First-principles data

V3CrPt12 (Im-3m); DFT (LDA); bulk modulus K: 292 GPa
ordered Si₀.₂₅Ge₀.₇₅S₂ (P1); PET-MAD-S 1.6+D3(BJ) (machine-learned potential); bulk modulus K: 17 GPa
Ca₂ZnNBi (P4/mmm); DFT-PBEsol; bulk modulus K: 67 GPa
MgAl2HfO6 (R3); MACE-MPA-0 (machine-learned potential); bulk modulus K: 168 GPa
Ru₃IrCo₃ (P3m1); PET-OMat-S (machine-learned potential); bulk modulus K: 242 GPa
IrSnS₄ (P2/m); rVV10; bulk modulus K: 58 GPa
Sr2Pd3CuZn4 (P-4m2); PET-MAD-S 1.6 (machine-learned potential); bulk modulus K: 71 GPa
HfZn₃Al₃ (R-3m); DFT-HSE06; bulk modulus K: 83 GPa